r2SCAN+rVV10 shifted to the HSE06 gap run on monoclinic CuLa3Se6 (space group P2_1/m, No. 11) finished: direct optical absorption coefficient α at λ = 589 nm = 18 per μm
r2SCAN shifted to the HSE06 gap run on triclinic BaNiS3Sc (space group P-1, No. 2) finished: direct optical absorption coefficient α at λ = 589 nm = 8.8 per μm
r2SCAN+rVV10 shifted to the HSE06 gap run on triclinic C22H12N4 (space group P-1, No. 2) finished: direct optical absorption coefficient α at λ = 589 nm = 40 per μm
r2SCAN+U shifted to the HSE06 gap run on Ca3Mo2O7 (space group Cc) finished: direct optical absorption coefficient α at λ = 589 nm = 22 per μm
r2SCAN shifted to the HSE06 gap run on monoclinic AgO6Sr5 (space group C2/m, No. 12) finished: direct optical absorption coefficient α at λ = 589 nm = 15 per μm
r2SCAN+rVV10 shifted to the HSE06 gap run on triclinic C32H26N2O4 (space group P-1, No. 2) finished: direct optical absorption coefficient α at λ = 589 nm = 10 per μm
r2SCAN+U+rVV10 shifted to the HSE06 gap run on CsAgVBr6 (space group C2) finished: direct optical absorption coefficient α at λ = 589 nm = 10 per μm
r2SCAN+rVV10 shifted to the HSE06 gap run on triclinic C10H4O2S4 (space group P-1, No. 2) finished: direct optical absorption coefficient α at λ = 589 nm = 4.0 per μm
r2SCAN+U shifted to the HSE06 gap run on orthorhombic Ce2Cl7Na2 (space group Imm2, No. 44) finished: direct optical absorption coefficient α at λ = 589 nm = 2.1 per μm, theoretical maximum power conversion efficiency of a 0.5 μm thick solar cell from direct absorption = 15.3 %
r2SCAN shifted to the HSE06 gap run on monoclinic Cu2K3NaP2 (space group Pm, No. 6) finished: direct optical absorption coefficient α at λ = 589 nm = 4.7 per μm
r2SCAN+rVV10 shifted to the HSE06 gap run on NaLiIn2Cl4 (space group P1) finished: direct optical absorption coefficient α at λ = 589 nm = 3.7 per μm
r2SCAN+rVV10 shifted to the HSE06 gap run on monoclinic Cl8H2TcTl (space group C2/m, No. 12) finished: direct optical absorption coefficient α at λ = 589 nm = 25 per μm
r2SCAN shifted to the HSE06 gap run on hexagonal BeLa3S7Ti (space group P6_3, No. 173) finished: direct optical absorption coefficient α at λ = 589 nm = 4.1 per μm
r2SCAN shifted to the HSE06 gap run on AgZn2WO6 (space group P1) finished: direct optical absorption coefficient α at λ = 589 nm = 27 per μm, theoretical maximum power conversion efficiency of a 0.5 μm thick solar cell from direct absorption = 8.5 %
r2SCAN shifted to the HSE06 gap run on monoclinic CdCsF6Hg (space group C2/m, No. 12) finished: direct optical absorption coefficient α at λ = 589 nm = 30 per μm
r2SCAN+rVV10 shifted to the HSE06 gap run on orthorhombic C4Cl2N4S4 (space group Pbca, No. 61) finished: direct optical absorption coefficient α at λ = 589 nm = 29 per μm